HSE06 with spin-orbit coupling where it matters, at 300 K gives PoO2 in Fm-3m a density of states effective mass of holes calculated with the HSE06 hybrid functional of 2.63 m_e.

HSE06 with spin-orbit coupling where it matters, at 300 K predicts that Ca3Ge4S7 in R3 (carriers: holes) has a density of states effective mass of holes calculated with the HSE06 hybrid functional of 1.39 m_e.

HSE06 with spin-orbit coupling where it matters, at 300 K gives hexagonal diamond Si in P6_3/mmc a density of states effective mass of holes calculated with the HSE06 hybrid functional of 0.45 m_e.

HSE06 with spin-orbit coupling where it matters, at 300 K predicts that MgZnBe2Te4 in P2/m has a density of states effective mass of holes calculated with the HSE06 hybrid functional of 0.58 m_e.

HSE06 with spin-orbit coupling where it matters, at 300 K predicts that Ag2MgS4Si in I-4 has a density of states effective mass of holes calculated with the HSE06 hybrid functional of 2.59 m_e.

HSE06 with spin-orbit coupling where it matters, at 300 K predicts that CdMgS4Zn2 in Pmm2 has a density of states effective mass of holes calculated with the HSE06 hybrid functional of 1.92 m_e.

HSE06 with spin-orbit coupling where it matters, at 300 K predicts that IMg2Sb in I-42d has a density of states effective mass of holes calculated with the HSE06 hybrid functional of 5.26 m_e.

HSE06 with spin-orbit coupling where it matters, at 300 K gives AlInMgP2Se in Pc (carriers: holes) a density of states effective mass of holes calculated with the HSE06 hybrid functional of 1.17 m_e.

HSE06 with spin-orbit coupling where it matters, at 300 K gives AuO2Sc in R-3m a density of states effective mass of holes calculated with the HSE06 hybrid functional of 2.23 m_e.

HSE06 with spin-orbit coupling where it matters, at 300 K gives AgGeH3I3P in Cc (carriers: holes) a density of states effective mass of holes calculated with the HSE06 hybrid functional of 0.60 m_e.

HSE06 with spin-orbit coupling where it matters, at 300 K gives antiperovskite BiNSr3 a density of states effective mass of holes calculated with the HSE06 hybrid functional of 0.26 m_e.

HSE06 with spin-orbit coupling where it matters, at 300 K predicts that InS2Tl in C2/c (carriers: holes) has a density of states effective mass of holes calculated with the HSE06 hybrid functional of 0.50 m_e.

HSE06 with spin-orbit coupling where it matters, at 300 K predicts that Cd2BeTe3 in P21/c has a density of states effective mass of holes calculated with the HSE06 hybrid functional of 0.64 m_e.

HSE06 with spin-orbit coupling where it matters, at 300 K gives BeCu2Se4Si in I-4 a density of states effective mass of holes calculated with the HSE06 hybrid functional of 0.59 m_e.

HSE06 with spin-orbit coupling where it matters, at 300 K predicts that Ag3PTe4 in Pmn2_1 has a density of states effective mass of holes calculated with the HSE06 hybrid functional of 0.29 m_e.

HSE06 with spin-orbit coupling where it matters, at 300 K predicts that CuAlTeS in Cc (carriers: holes) has a density of states effective mass of holes calculated with the HSE06 hybrid functional of 0.61 m_e.